PBE0-D3(BJ)//ωB97X-D3(BJ) gives the gas-phase electron-impact dissociative ionization e + WCl4(OH) → WCl4⁺ + OH + 2e (remark: not checked against measurements) a thermochemical threshold at 0 K of 11.55 eV. HSE06-D3(BJ)//r²SCAN+rVV10 gives the ligand transfer O* + CCl4 → O-CCl3* + Cl*, which hands Cl to a top Zn atom (originally bonded to 3 O) on wurtzite-type ZnO(10-10), clean surface (1.34 nm² supercell) (remark: not checked against measurements; other bonds change too) an E_b,rev of 3.72 eV. r²SCAN+rVV10 gives Lu/Nb co-doped tetragonal HfO2 (P42/nmc) with 6.25% Lu and 6.25% Nb on the cation sites (no applied stress, one SQS realization with cell contents Hf28Lu2Nb2O64) a V per cation of 33.21 Å^3. r²SCAN on r²SCAN+rVV10 geometries gives a surface Mo atom (bonded to 10 Mo, and to Si of the adsorbate; 0.1 Å below the adsorbate-free surface's top heavy atom) beside reacted Si2Cl6 (split into 2 × ClSi (on Mo) and 4 × Cl (on Mo)) on uncovered (110) face of molybdenum (surface coverage 0.89 nm⁻²) (remark: other products may be lower) an atoms-in-molecules (AIM) charge on Mo in the ground state of 0.04 e and a QTAIM charge of Mo in the presence of the core hole, including the hole's charge of -0.45 e. HSE gives substitutional Li on the Ga site in hexagonal gallium mononitride (charge -1, spin 1/2, about C3v symmetry, nucleus: Ga with 4 N at 1.94 to 1.95 Å, 4.37 Å from the atom with the most spin, mean of 6 alike) a ⁶⁹Ga quadrupole coupling constant of 2.17 MHz, a η of 0.80, a ∫(ρ↑ − ρ↓) dV over the atom's Voronoi cell of 0.001 electrons and a d-orbital spin population in the atom's PAW sphere of 0.001 electrons. r²SCAN+rVV10//rev-vdW-DF2 predicts that Cu(CH3CH(CH2)NC(CH3)NCH(CH3)CH3) adsorbed on Al-terminated θ-CuAl2(001) (remark: the same calculation in rev-vdW-DF2 missed its lab check) has a formation energy ΔE_f with respect to solid copper and gaseous CH4, NH3 and H2 of 6.58 eV. B3LYP-D4/C-PCM gives the first intermediate in the aqueous oxidation of the Si-Ge bond of Si(SiH3)2(OH)-GeH3 (a cluster model of SiGe) by H2O2 (3 further explicit waters, etchant at 1 mol/L, multistep oxidation; at this point: adduct) an internuclear distance of the scissile Si–Ge bond to the leaving group of 2.562 Å. detailed balance with unit sticking on r²SCAN+rVV10//rev-vdW-DF2 predicts that BH2OC(CH3)(CHC(CH3)(O)) adsorbed on Rh(211) (remark: the same calculation in rev-vdW-DF2 missed its lab check on binding energies; some starts fell apart, so it may be short-lived; the slab's lower magnetic state isn't used) has a base-10 logarithm of the desorption rate constant in s⁻¹ at 200 °C of -16.6, a base-10 logarithm of the desorption rate constant in s⁻¹ at 300 °C of -10.4 and a base-10 logarithm of the desorption rate constant in s⁻¹ at 400 °C of -6.1. r²SCAN predicts that the Cu adatom on the Al-terminated (11-1) surface of C2/m CuAl (lowest-energy p(1×1) displacement pattern found for the top atoms, Miller indices for β = 125°) (remark: not checked against measurements; another, rearranged cut of this plane is lower; this form of the face wouldn't be stable in equilibrium) has a hTST prefactor for jumps in the [1-10] direction of 4.4 THz and an absolute value of the imaginary vibrational frequency at the transition state, along [1-10] of 1.6 THz. HSE predicts that substitutional Cr on the Cu site in cuprite (red copper oxide) (Δμ_i = 0 for all elements, relative to the elemental phases) (remark: a hybrid suits this metal reservoir poorly; not checked against measurements) has a ΔH_f (E_F = E_VBM + E_g/2) of -0.59 eV, a most stable charge state with the Fermi level at midgap of 0.00 e, a defect formation energy at the valence band maximum (q = +1) of -1.39 eV and a defect formation energy at the valence band maximum (q = 0) of -0.59 eV. LDA gives HfO2, antipolar o-phase (Pbca), Y on 6.25% of cation sites, 1.56% of O sites vacant for charge compensation and another 3.12% of O sites vacant without compensation (no applied stress, one SQS realization with cell contents Hf30Y2O61) (remark: not checked against measurements) a pseudocubic short-axis length of 4.979 Å, a b_pc (a_pc ≤ b_pc ≤ c_pc) of 4.997 Å and a largest pseudocubic lattice parameter of 5.191 Å. B2GP-PLYP-D3(BJ)//ωB97X-D3(BJ) gives the gas-phase reaction e + SbO2(OH) → OH⁺ + SbO2 + 2e (remark: not checked against measurements) a thermochemical threshold at 0 K of 15.83 eV. HSE gives substitutional B on the Y site in YAG (yttrium aluminium garnet) [Ia-3d, #230] a d_min(B–O), q = -2 of 1.42 Å and a magnitude of the B displacement from its lattice site for defect charge -2 of 1.61 Å. r²SCAN predicts that an O atom (bonded to 2 Ga at 1.76 to 1.79 Å) in InGaZnO4 (amorphous, low density, 5.53 g/cm³) (pristine structure from quench run 5) (remark: such values missed their lab check; a learned potential made the glass) has a C_Q(¹⁷O) of -6.65 MHz and a quadrupole asymmetry parameter η of 0.52. a mean-field microkinetic model on optB88-vdW//rev-vdW-DF2 (worse than guessing on published processes) predicts that thermal ALD of IrSi on Si-terminated IrSi(011) (axes b < a < c) from Ir(C2H4)2Cp, then SiH4, then H2 (doses: 10 Pa for 2 s then 100 Pa for 10 s then 100 Pa for 10 s, with 5 s purges) (remark: this model missed its lab check; growth from the precursor alone may be false; the model has no sink for the precursor's carbon, so any that stays limits growth; no growth of IrSi, with solid SiC favoured; that may be false, as this functional puts deposition too far uphill; not yet steady) has a net Ir gain per ALD cycle at a substrate temperature of 100 °C of 0.00 atoms/nm² and a net Si gain per ALD cycle at a substrate temperature of 100 °C of 0.00 atoms/nm². GGA-PBEsol predicts that Y on Hf's site in a stack of monoclinic HfO2(001) between Ti3AlC(001) electrodes (interface 1, 2.9 Å from the electrode's outer plane, site bound to 6 O, 7.5×10¹³ /cm²) (remark: one site in one model) has a Bader electron transfer from the defect to the electrode of -0.10 and a Bader partial charge of Y of 2.09 e. ωB97X-D3(BJ) predicts that the transition structure for formation of GeCl3I and SiH2ClI via gas-phase ligand exchange of GeCl4 with SiH2I2 (singlet reaction channel) has a magnitude of ν_imag of 102 cm^-1 and an overall charge on the first reactant's atoms by Hirshfeld (stockholder) partitioning of -0.19 e. RPBE-D3//r²SCAN+rVV10 gives adsorbed H2Se on β-Si3N4(0001) with surface densities of 6.0 nm⁻² NH2 and 6.0 nm⁻² NH (associative (non-dissociative) adsorption at 0.67 nm⁻²) (remark: not checked against measurements; at best metastable, as a reacted form is lower in r2SCAN+rVV10) an adsorbate binding energy E_b (more negative = stronger binding) of -0.33 eV. r²SCAN on r²SCAN+rVV10 geometries predicts that the reaction Si-O + HF → Si-F + H-O of one molecule with one Si-O bond in organosilicate glass (SiCOH) with two methyl groups to three Si (modelled as Si27C18O45H54) (at one 1.64 Å bond picked for a low transition state, with the attacked Si bonded to 3 O and 1 C, and the leaving O to 2 Si at an angle of 127° to the bond) (remark: barely checked against measurements; the glass is a bond-switching model; probably about 0.2 eV too low, to judge by coupled cluster on molecules) has a transition-state energy relative to the gas-phase molecule and pristine glass of 0.71 eV and a barrier height from the molecule's lowest-energy configuration adjacent to the bond of 1.04 eV. HSE06-D3(BJ)//r²SCAN+rVV10 gives the reaction Cl(g) + H* → HCl(g) (abstraction by a radical) at a surface C atom at a step's edge on H-covered 4H-SiC(0001) with bilayer steps (2.62 nm² cell) (remark: r2SCAN+rVV10 missed its lab check on barriers; a barrierless path may exist; a higher saddle may lie on the way; other bonds change too) a barrier height with respect to the start of the path of 0.68 eV, a relative energy of the transition state (zero = separated reactants) of -0.26 eV, an E_a,rev (from an intermediate) of 0.49 eV and an E_a,overall incl. desorption (largest energy increase from any state to a later one) of 0.87 eV. ωB97M-V/SMD//B3LYP-D4 with no outer waters gives aqueous-phase [YF2(OH)(H2O)4] (capped octahedral, singlet) a highest occupied orbital eigenvalue ε_H of -10.254 eV, an E(LUMO) (may correspond to a diffuse state) of 0.503 eV, a Gibbs energy of solvation in a continuum solvent of -189.3 kJ mol⁻¹ and a molecular electric dipole moment of 10.51 D. rev-vdW-DF2 gives Ir(CH2CHCH2)3* → Ir(CH2CHCH2)2(CH2CHCH)* + H* on Al/Ir-terminated IrAl(110) with 2.8 preadsorbed CH2CHCH2 per nm² (supercell area of 1.79 nm²) (remark: this method missed its lab check on clean surfaces' barriers) an intrinsic activation energy of the surface step, from the adsorbed reactant of 0.46 eV and a transition-state energy relative to the gas-phase reactant of -0.18 eV. ωB97M-V without VV10//ωB97X-D3(BJ) predicts that gaseous ZnMe(dmp) (name: (3-dimethylaminopropyl)(methyl)zinc) (remark: not checked against measurements) has a mean static electronic polarisability of 16.2 Å^3. r²SCAN+rVV10 predicts that the reaction C3H7Cl2OSi* + H2 → C3H8Cl2OSi + H* at a full inhibitor layer of trichloro(propyl)silane (bound by Si(nPr)Cl3 + H* → SiC3H7Cl2* + HCl; 2.7 per nm²) on a-Al2O3 slab with 7.2 surface OH per nm² (surface cell area 1.11 nm²) (remark: one patch of a glass that a learned potential made; the slab has a lower form) has a product-state length of the newly formed H–Al bond of 1.62 Å. transition-state theory on r²SCAN+rVV10 gives one H2 molecule in hydrogenated amorphous silicon carbonitride (SiCN:H) with 21% H (modelled as Si46N32C26H28) (at one cell's bottleneck, in a ring of 6 Si, 3 C and 3 N atoms, centred 1.46 Å from the nearest atom of the undisturbed glass, closest contact H to H 1.81 Å) (remark: not checked against measurements; the glass is a bond-switching model; for the intact gas, which may also react with the glass; uncertain by an order of magnitude or more; a real film may be far more permeable) a decadic logarithm of the gas permeability coefficient in mol·m⁻¹·s⁻¹·Pa⁻¹ for that cell at infinite dilution and 25 °C of -41.6, a decadic logarithm of the gas permeability coefficient in mol·m⁻¹·s⁻¹·Pa⁻¹ for that cell at infinite dilution and 200 °C of -31.2 and a decadic logarithm of the gas permeability coefficient in mol·m⁻¹·s⁻¹·Pa⁻¹ for that cell at infinite dilution and 400 °C of -26.0. LDA gives As-doped wurtzite Al0.75Sc0.25N (4.17% anion substitution) (no applied stress, one SQS realization with cell contents Al36Sc12N46As2) a v_L along c at constant D of 9.10 km/s. PBE0-D3(BJ)//ωB97X-D3(BJ) gives the gas-phase dissociation Mo(EtCp)(CO) → Mo(CO) + EtCp (remark: not checked against measurements) a bond dissociation energy at 0 K of 3.98 eV. rev-vdW-DF2 predicts that ZrCl3 adsorbed on Si-terminated ZrSi2(021) (axes c < a < b) (remark: this method missed its lab check) has an adsorption energy ΔE_ads (exothermic negative) of -3.45 eV and a formation energy referenced to solid Zr and gas-phase HCl and H2 of -6.15 eV. r²SCAN+rVV10//rev-vdW-DF2 gives the reaction Ru(dmbd)(CO)3* + O* → Ru(CH3C(CH)C(CH2)CH3)(CO)3* + OH* on Ru(0001) (dmbd: 2,3-dimethylbutadiene) (remark: this method puts whole depositions too far uphill; a ligand is bound by another atom than usual) a ΔE_rxn (species adsorbed separately) of 0.40 eV. PBE0-D3(BJ)//ωB97X-D3(BJ) predicts that the gas-phase dissociative ionization e⁻ + C6H5Br → C6H4Br⁺ (SMILES Brc1[c]cccc1) + H + 2 e⁻ (parent molecule: bromobenzene) has a thermochemical threshold at 0 K of 13.29 eV. rev-vdW-DF2 gives solid Al2(C3H7S)6 (C3H7S has SMILES CC(C)[S-]) (molecular crystal, space group P-1, 1 formula unit per primitive cell, an ordered model of a disordered crystal) a d_avg(Al–S) of 2.282 Å, a closest approach of sulfur and hydrogen atoms in different molecules of 2.82 Å, a min. intermol. H-H dist. of 2.17 Å and a closest approach of carbon and hydrogen atoms in different molecules of 2.90 Å. r²SCAN gives the bcc tungsten (33-2)/(-1 -1 14) grain boundary (Σ3, asymmetric tilt about [1-10]) a d_min(W-W) of 2.54 Å.